First-principles data

Ti3Zn2O (P4_132), (001) surface, 6.7 Å film by HISS (remark: doubtful: it includes the strain energy of another functional's geometry) → surface energy per unit area 2.04 J m⁻²
La2AgP2O (C2/m), (110) surface, 12.1 Å film by MACE-MPA-0 (machine-learned potential) → surface energy per unit area 1.05 J m⁻²
Sc4NiCu2Ga (R-3m), (11-20) surface, 9.1 Å film by r2SCAN+rVV10 → surface energy per unit area 1.51 J m⁻²
Zr5Te4 (I4/m), (001) surface, 3.8 Å film by HISS (remark: doubtful: it includes the strain energy of another functional's geometry) → surface energy per unit area 1.12 J m⁻²